Simulation summary

We ran PBEsol on HSE06 geometries on the W_Hf–S_O pair in m-hafnium(IV) oxide (charge 0, spin 1, on the O site with 3 Hf at a mean 2.08 Å, about C1 symmetry, nucleus: S with 1 W at 2.28 Å and 2 Hf at 2.39 to 2.53 Å, part of the defect, 2.28 Å from the atom with the most spin) and found that its quadrupole coupling eQVzz/h of ³³S is 7.81 MHz and its net spin on the atom (in its Voronoi cell) is 0.076 electrons.

We ran r2SCAN molecular dynamics on the recoil ejection of Si(OH) from the surface of amorphous Si₂N₂O surface with 1.7 nm⁻² NH₂, 3.4 nm⁻² OH and 3.4 nm⁻² NH (21.47 eV recoil of Si(OH) as a whole along the outward surface normal, 1 Si-O and 2 Si-N bonds to the surface, Si 2.26 Å below the highest atom, 1.18 nm² cell, 0 K, single trajectory, departing fragment = kicked atoms plus any ligands still attached, minus any atoms that broke away) (remark: a learned potential made the glass) and found that its greatest force pulling the departing fragment back is 9.71 eV/Å and its rise of the departing fragment at the greatest force is 0.94 Å.

We ran LAK on r2SCAN geometries on an O atom (bonded to 2 In and 1 Ga; to 2 In and 2 Ga without the defect; 3.59 Å from the defect) at interstitial H (charge -1; as a hydroxyl; nearest metals Ga at 2.4 Å, In at 2.6 Å, In at 2.7 Å, In at 2.8 Å and In at 2.9 Å) in amorphous In-Ga oxide (In:Ga = 3:1) (remark: such values missed their lab check; a learned potential made the glass; metals trap two of the electrons, and in HSE06 such forms are almost never as stable as charge +1; includes a lasting rearrangement of the glass) and found that its quadrupole coupling C_Q of ¹⁷O is 3.61 MHz.

When a Ga atom (neighbours O at 1.82, 1.84, 1.96, 2.07 and 2.26 Å; nearest metal Zn at 2.97 Å; 2.34 Å from the defect) at interstitial H (charge +1; as a hydroxyl; nearest metals Ga at 2.3 Å, Zn at 2.4 Å, Zn at 2.4 Å, Ga at 2.7 Å and Ga at 3.0 Å) in amorphous 1:4:1 indium-gallium-zinc oxide is calculated with HSE06 ΔSCF on r2SCAN geometries (remark: not checked against measurements; a learned potential made the glass; without the cell's charged background, about 0.2 eV higher per unit of positive charge), the core-level Ga 2p binding-energy shift (relative to its element's mean in the defect-free film) is 0.37 eV.

When the gas-phase oxidative addition Ru(cymene) + HF → RuH(cymene)F (cymene: p-cymene) is calculated with ωB97X-D3(BJ), the Hirshfeld charge on the Ru in the product is 0.37 e.

When amorphous Ti₄₂Si₈N₅₀ with one added Ge atom (largest interstitial voids as initial sites, relaxed, arithmetic mean over sites) is calculated with r2SCAN (remark: this method missed its lab check; a learned potential made the glass; an estimate, as the glass settled further at some sites; the glass settled further at some sites; other atoms move most in some hops; single hops understate the barrier to diffusion), the solution energy at the easiest hop's saddle (against bulk Ge) is 2.60 eV.

We ran HSE06 on r2SCAN geometries on a Ga atom (bonded to 5 O at 1.87 to 2.05 Å) (the higher in coupling of 2 such) in Ga₂O₃ with an amorphous structure (defect-free quenched configuration #8) (remark: such values missed their lab check; a learned potential made the glass; the sign means little, as η is near 1) and found that its quadrupole coupling C_Q of ⁷¹Ga is -12.6 MHz.

When an O atom (neighbours Ga at 1.83 Å (which has 4 O), Ga at 1.94 Å (5 O), Ga at 1.96 Å (4 O); 2.61 Å from the defect) at an O vacancy holding two H (charge 0; as two H on metals; the missing O was bonded to 3 Ga; nearest metals Ga at 1.8 Å, Ga at 2.1 Å, Ga at 2.2 Å, Ga at 3.1 Å and Zn at 3.4 Å) in amorphous Ga-Zn-O with Ga:Zn = 5:1 is calculated with LAK ΔSCF on r2SCAN geometries (remark: not checked against measurements; a learned potential made the glass), the core-level O 1s binding-energy shift (relative to its element's mean in the defect-free film) is 0.48 eV.

We ran r2SCAN on Sc_Hf in HfSiO₄ (hafnium(IV) silicate) (space group No. 141) (total spin moment of 1 μB in the 0 charge state and 0 μB in the -1 charge state) (remark: the same atoms are lower as another defect; depends on the cell's size; from an extrapolated curve; such barriers missed their lab check, and real ones can be far lower) and found that its classical capture barrier from the configuration-coordinate curves (hole capture at charge -1) is 0.05 eV and its Marcus capture barrier (hole capture at charge -1) is 0.05 eV.

We ran HSE06 on Au_Al in wurtzite aluminium nitride (space group No. 186) (charge 0, spin 1, about C1 symmetry, nucleus: Al with 4 N at 1.86 to 1.89 Å, 3.25 Å from the atom with the most spin) (remark: the isotropic part lacks core polarization) and found that its isotropic ²⁷Al hyperfine coupling a is -8.01 MHz and its axial ²⁷Al hyperfine coupling b (A∥ = a + 2b) is 0.26 MHz.

We ran r2SCAN+rVV10//rev-vdW-DF2 on AlH3(N(CH3)3) adsorbed on Al/Ni-terminated NiAl(110) precovered with 3.0 Me-amd per nm² (1.64 nm² cell, Me-amd: N,N'-dimethylacetamidinate) (remark: the same calculation in rev-vdW-DF2 missed its lab check on clean surfaces; the clean surface's cell may differ in width; it binds differently on the clean surface) and found that its change in adsorption energy from the clean surface (positive if weaker) is 1.91 eV.

We ran HISS on the N_O–Li_Zn pair in InGaZnO₄ (indium gallium zinc oxide) (space group No. 10) (ordered cation arrangement, at the O site with 2 Ga and 2 Zn nearest neighbours, mean distance 2.03 Å, net magnetization 1 μB in charge state +3 and 2 μB in charge state +2, metastable structure in charge state +3) (remark: it has rearranged away from the named sites; one charge is never the lowest (negative U); from an extrapolated curve; such values missed their lab check) and found that its relaxation energy (charge +3, from the geometry of charge +2) is 1.50 eV and its Huang Rhys factor (charge +3, from the geometry of charge +2) is 41.

We ran rev-vdW-DF2 on the dissociation of adsorbed Si₂Cl₆ into adsorbed SiCl₂SiCl₃ and Cl on Mo-covered, Si-terminated tetragonal MoSi₂(112) (19.4 Mo nm⁻²) (lateral cell area: 1.24 nm²) (remark: this method missed its lab check on clean surfaces' barriers; no saddle, as the path falls straight to the products; a reactant or product has no intact minimum; further bonds break past the saddle) and found that its energy of the proposed path's top relative to the gas-phase reactant is -1.93 eV.

When the reactant complex of the gas-phase oxidative addition Ir(acac)(CO) + GeH4 → IrH(GeH3)(acac)(CO) (singlet; acac: acetylacetonate) is calculated with ωB97M-V//ωB97X-D3(BJ) (remark: not checked against measurements), the enthalpy at 298 K relative to the separated reactants is -10.7 kJ/mol.

We ran r2SCAN+rVV10 on rescaled r2SCAN geometries on the bound P–vacancy pair, with the vacancy on the Al site, in Ru₂Al₃ (space group No. 139) (lowest-energy Al site, P coordinated by 5 Ru and 5 Al) (remark: not checked against measurements) and found that its binding energy of interstitial P to the vacancy (positive if they attract, without zero-point energy) is 6.14 eV and its binding energy of interstitial P to the vacancy (positive if they attract, with zero-point energy from r2SCAN) is 6.16 eV.

We ran a mean-field microkinetic model on rev-vdW-DF2 (worse than guessing on published processes) on thermal ALD of NiSi on Ni/Si-terminated NiSi(010) (axes b < a < c) from NiCp2, then SiCl4, then H2 (doses: 10 Pa for 2 s then 100 Pa for 10 s then 100 Pa for 10 s, with 5 s purges) (remark: this model missed its lab check; growth from the precursor alone may be false; the model has no sink for the precursor's carbon, so any that stays limits growth; saturation is unsure, as dense layers rebuild the surface; no growth of NiSi, with solid C favoured; that may be false, as this functional puts deposition too far uphill; not yet steady; a gap in growth may be false, as a full layer can jam in the model) and found that its net Ni growth per cycle (300 °C) is 0.044 atoms/nm² and its net Si growth per cycle (300 °C) is 0.044 atoms/nm².

We ran HSE06 on r2SCAN+rVV10 geometries on tetragonal P42/nmc Hf₀.₅Zr₀.₅O₂ (ε_xx = ε_yy = +2% referred to the polar phase's (101) plane, this phase's own lowest-energy orientation, one SQS realization, Hf₁₆Zr₁₆O₆₄) (remark: not checked against measurements; the tetragonal cell is distorted, and is tetragonal only on average) and found that its calculated band gap is 5.96 eV.

We ran HSE06 on r2SCAN geometries on InAlP₂ (P-4m2) containing 1.4×10²¹ C atoms/cm³ in place of 12.5% of the Al atoms (ordered alloy host, neutral dopants in a periodic supercell, lattice fixed at undoped r2SCAN values, C_s site, without spin-orbit coupling) (remark: not checked against measurements; another form is close in energy, and other methods may prefer it; the valence band edge is ill-defined) and found that its calculated mean energy of the majority-spin C p level in the gap (above the valence band edge) is 0.46 eV, its calculated bottom of the majority-spin C p level in the gap (above the valence band edge) is 0.43 eV, its calculated top of the majority-spin C p level in the gap (above the valence band edge) is 0.48 eV, its filling of the majority-spin C p level in the gap is 100 % and its share on C of the majority-spin C p level in the gap is 27 %.

When Be on Si's site next to Cl on C's site in 4H-SiC (space group P63mc) (in its lowest form at each charge) is calculated with HSE06 (remark: not checked against measurements), the relaxation volume (charge -1, Fermi level at the valence band top) is 9.2 Å³, the relaxation volume (charge -1, Fermi level at the conduction band bottom) is 8.8 Å³, the slope of the formation energy with tensile biaxial strain in the (001) plane (charge -1, Fermi level at the valence band top) is -229 meV/%, the slope of the formation energy with tensile strain under uniaxial stress along [100] (charge -1, Fermi level at the valence band top, minimum over orientations) is -109 meV/% and the slope of the formation energy with tensile strain under uniaxial stress along [100] (charge -1, Fermi level at the valence band top, maximum over orientations) is -62 meV/%.

We ran HSE06 on the V_As–O_As pair in zinc-blende gallium monoarsenide (space group No. 216) (total magnetization (μB): 1 for q = +1, 0 for q = 0, metastable minimum for q = +1) (remark: one charge is never the lowest (negative U); one vibration describes it poorly; such values missed their lab check) and found that its effective phonon energy (charge +1, along the +1/0 configuration coordinate) is 8 meV, its Huang Rhys factor (charge 0, from the geometry of charge +1) is 33 and its effective phonon energy (charge 0, along the +1/0 configuration coordinate) is 11 meV.

We ran r2SCAN on the Hᵢ–Fᵢ pair in CaF₂ (calcium difluoride) (space group No. 225) (charge 0, C3v symmetry, local vibrational mode: the 3rd highest of 4) and found that its harmonic wavenumber is 517 cm-1 and its harmonic wavenumber (D in place of the defect's H) is 511 cm-1.

When Zn 3-atom cluster supported on TiN(111) with a complete O layer occupying the next layer of N sites (most stable configuration found, no reaction with the surface) is calculated with RPBE (remark: the same calculation in r2SCAN+rVV10 missed its lab check; an idealized termination; the flat form isn't level), the binding energy per atom against isolated adatoms (positive if bound) is 0.22 eV, the energy to detach one atom as an isolated adatom is 0.62 eV, the energy per atom relative to the bulk metal is 0.51 eV and the binding energy per atom against free atoms (positive if bound) is 0.23 eV.

We ran HSE06 on r2SCAN geometries on an O atom (bonded to 1 In, 1 Ga and 1 Zn at 1.84 to 2.07 Å) in amorphous 1:2:1 indium-gallium-zinc oxide (defect-free quenched configuration #6) (remark: such values missed their lab check; a learned potential made the glass) and found that its quadrupole coupling C_Q of ¹⁷O is 5.05 MHz.

We ran ωB97M-V/C-PCM//B3LYP-D4 on the aqueous cleavage of the Si-O bond of Si(OSi(OH)3)F2-OSi(OH)3 (a cluster model of SiO2) by acid hydrolysis with H3O⁺ (plus 3 explicit H2O, etchant conc. 1 M, proceeding associatively) (remark: this method missed its lab check; probably too high, as the hydronium must stay beside the bond) and found that its Gibbs energy of the third intermediate relative to the separated reactants (adduct, 25 °C) is 75.2 kJ/mol, its Gibbs energy of the fourth transition state relative to the separated reactants (Si-O breaks, 25 °C) is 76.2 kJ/mol and its Gibbs energy of the product complex relative to the separated reactants (25 °C) is 59.0 kJ/mol.